DFT results

- alpha-NiMoO4 (C2/m), Ga substituting for Ni (GaNi) (site 1 of 2), 1 in every 4 substituted: RS-DDH computed widest gap near the Fermi level 2.773 eV, computed gap between filled and empty levels 0.000 eV, net spin moment of the cell 5 μB, largest spin moment on one atom 1.704 μB [observed: undoped NiMoO4 (C2/m): optical gap = 2.81 eV (powder, UV-Vis diffuse reflectance)]
- HfZrCN (P3m1): OFR2 density of states within about 0.4 eV of the Fermi level 0.254 states/eV per atom
- palladium nickel boride PdNi3B2 (Fmm2): r²SCAN-L density of states within about 0.4 eV of the Fermi level 0.598 states/eV per atom
- NbV2 (Fd-3m), neutral H interstitial, 24-atom cell: HSE06 density of states within about 0.4 eV of the Fermi level 0.948 states/eV per atom
- ordered Sn0.125Ge0.625Si0.25 (Amm2), neutral Ge-site vacancy (VGe) (site 3 of 4), 32-atom simulation cell, with respect to the elemental phases: r2SCAN (remark: doubtful: a label or description may not fit the structure that was computed) defect formation energy 1.53 eV
- tin cadmium sulfide Sn3Cd2S5 (C2/m): PET-MAD-S 1.6+D3(BJ) (machine-learned potential) energy of formation -0.61 eV per atom
- V2W2CN3 (Fmm2), neutral vanadium-site vacancy (v_V), 24-atom simulation cell, with respect to the elemental phases: PBEsol defect formation energy 4.40 eV
- Fe2Pt2PdMn2Ni (C2/m): PBEsol mean distance from Mn to its 12 nearest neighbours 2.640 Å
- (110)-oriented La5NS4 surface (I4/mmm), t_film = 5.7 Å: HISS (remark: doubtful: it includes the strain energy of another functional's geometry) surface energy 0.57 J/m²
- LaPdGe2Si (I4mm): PET-OMAD-S (machine-learned potential) (remark: without LO-TO splitting) top optical phonon 357 cm⁻¹
- niobium manganese selenide Nb3MnSe6 (P6322), Ti substituting for Nb (TiNb) (site 2 of 2), 1 in every 12 substituted: r2SCAN density of states within about 0.4 eV of the Fermi level 0.374 states/eV per atom, net spin moment of the cell 16.08 μB, largest spin moment on one atom 4.322 μB
- Hg2SiS4 (I-42m), (101) surface, 15.1 Å film: HSE06 mean distance to the nearest neighbour 2.221 Å, distance between the film's outermost nuclei 13.77 Å, shortest distance between two atoms 2.101 Å
- (100)-oriented TiNiGeSi surface (Pmn21), t_film = 5.8 Å: MS1 (remark: doubtful: it includes the strain energy of another functional's geometry) surface energy 1.36 J/m²
- ilmenite NiTiO3, Au substituting for Ti (AuTi), 1 in every 8 substituted: r2SCAN net spin moment of the cell 15 μB, largest spin moment on one atom 1.648 μB
- silver copper oxide AgCuO2 (P63/mmc), neutral H interstitial (H_i), 32-atom simulation cell, with respect to the elemental phases: r²SCAN+rVV10 (remark: doubtful: it includes the strain energy of another functional's geometry) defect formation energy -0.30 eV
- Ba2CaTeO6, (110) film, about 12 Å thick: SCAN+rVV10 electron affinity 2.71 eV
- ordered LaBiO2I1.5Br0.5 (I4mm): PBEsol+D3(BJ) (remark: doubtful: it relaxed to a cell whose proportions differ from the given one's by over 8%) volume 22.5 Å³ per atom
- niobium tungsten selenide Nb4WSe10 (Cm), neutral Se-site vacancy (VSe) (site 6 of 10), 45-site supercell: rVV10 (remark: doubtful: it relaxed to a cell whose proportions differ from the given one's by over 8%) density of states within about 0.4 eV of the Fermi level 0.621 states/eV per atom
- ordered Cd4.5Zn6.5AlO12 (P3), two widely spaced dopants: PBEsol (remark: doubtful: the moment doesn't fit the electron count, so bands are partly filled on this k-mesh) computed gap between filled and empty levels 0.000 eV
- sodium aluminum lead oxide NaAlPb2O6 (R3), neutral Na-on-Al antisite (NaAl), 40-atom simulation cell, with respect to the elemental phases: r2SCAN defect formation energy 8.69 eV
- (11-20)-oriented Zr2TaC2N surface (P3m1), t_film = 9.7 Å: r2SCAN work function 3.10 eV
- nickel vanadium oxide NiV2O6 (C2/c), (001) facet, t_film = 8.0 Å: HSE06 surface energy 0.74 J/m²
- barium iridium silicide BaIr4Si4 (I4/m): SevenNet-l3i5 (machine-learned potential) lowest optical phonon at the zone centre (negative if imaginary) 68.54 cm⁻¹
- Zr3S2Se4, Bi substituting for Se (BiSe) (site 1 of 2) in a sheet, 1 in every 12 substituted: r2SCAN substitution energy 2.99 eV